* alpha-quartz SiO2 in P3_221, trigonal, arsenic-for-silicon substitution complexed with a magnesium-for-silicon substitution (As_Si–Mg_Si), charge 0, spin 1/2, about C1 symmetry, nucleus: O with 1 Si at 1.61 Å and 1 Mg at 1.90 Å, with the most spin: hybrid DFT (HSE06) (remark: HSE06, which gave the structure, may spread the hole too far) net p-electron spin within the atom's projector augmented-wave sphere 0.470 electrons
* monoclinic HfO2 in P2_1/c, monoclinic, carbon-for-oxygen substitution complexed with a silicon-for-hafnium substitution (C_O–Si_Hf), charge +1, spin 1/2, on the O site with 4 Hf at a mean 2.20 Å, about C1 symmetry, nucleus: O with 3 Hf at 2.06 to 2.16 Å, 2.85 Å from the atom with the most spin: hybrid DFT (HSE06) (remark: this charge is never the stable one) net p-electron spin within the atom's projector augmented-wave sphere 0.006 electrons